{"compound": "Pca2_1 Hf0.5Zr0.5O2 (101) slab in vacuum (8 cation layers)", "system": "polarization along the c axis, alternating Hf/Zr layers, coverage of 1 HF per 37 Å² on each surface", "method": "r2SCAN+rVV10", "remark": "not checked against measurements; includes the effect of the field from its faces' net charge; it may have no barrier to the lower form; only metastable", "excess stress per face along the cell's 5.04 Å edge (positive if tensile) [N/m]": -2.99, "excess stress per face perpendicular to the cell's 5.04 Å edge (positive if tensile) [N/m]": 1.12, "magnitude of the shear excess stress per face along the cell's 5.04 Å edge [N/m]": 0.40}